rev-vdW-DF2 on r2SCAN+rVV10 geometries gives one Zr atom on ideal, vacancy-free freestanding monolayer graphene (remark: not checked against measurements; assumes that the spin changes freely) an activation energy for penetration of the sheet from the site where it lands of 6.77 eV.
r2SCAN+rVV10 predicts that the reaction pyrrole → NC4H4* + H* (by N-H scission) on bare Mo(110) slab (1.12 nm² surface unit cell) (remark: this method missed its lab check on barriers) has a barrier height measured from the adsorbed state of 0.92 eV and an apparent barrier (transition state vs. separated reactants) of -1.58 eV.
ωB97M-V//ωB97X-D3(BJ) gives the gas-phase dissociation Fe(acac)⁻ → Fe + acac⁻ (acac: acetylacetonato) (remark: not checked against measurements) a ΔE of dissociation at 0 K of 1.15 eV.
rev-vdW-DF2 gives the reaction AlBr2* → AlBr* + Br* on W(110) (remark: this method missed its lab check; a bond is so stretched that an adsorbate may be little more than its pieces; the barrier may be far too high, as the path may not begin at the reactant's lowest pose; the path may not begin at the reactant's pose; the saddle is mainly another motion than the bond's breaking) an intrinsic activation energy of the surface step, from the adsorbed reactant of 0.39 eV.
optB88-vdW//r2SCAN+rVV10 gives the reaction pyridine → C5H4N* + H* (by C-H scission) on Co native oxide surface model: wurtzite CoO(0001), 5.7 OH/nm², all bridging (1.40 nm² surface unit cell) (remark: r2SCAN+rVV10 missed its lab check on barriers; a lower path may exist; includes a rearrangement of the surface; other bonds change too; this method nearly closes the oxide's gap) a barrier height measured from the adsorbed state of 0.97 eV.
ωB97M-V/C-PCM//B3LYP-D4 predicts that the rupture of the silicon–silicon bond in a Si(SiH3)F2-SiH3 cluster representing silicon by HO2⁻ in aqueous medium without loss of the oxygen–oxygen bond (plus 3 explicit H2O, etchant conc. 1 M, proceeding associatively) (remark: this method missed its lab check; no saddle was found, so a constrained structure stands in for it) has a ΔG‡(TS1) vs. separated reactants (Si–O formation, 25 °C) of 21.8 kJ mol⁻¹.
CCSD(T)//ωB97X-D3(BJ) predicts that the gas-phase dissociative ionization e⁻ + NHiPr → MeCH=NH + CH3⁺ + 2 e⁻ (parent molecule: isopropylaminyl radical) (remark: not checked against measurements) has a thermochemical threshold at 0 K of 10.47 eV.
PBE0-D3(BJ)//ωB97X-D3(BJ) gives the gas-phase dissociation C3H8 → iPr + H (parent molecule: propane) (remark: not checked against measurements) a ΔE_diss(0 K) of 3.96 eV.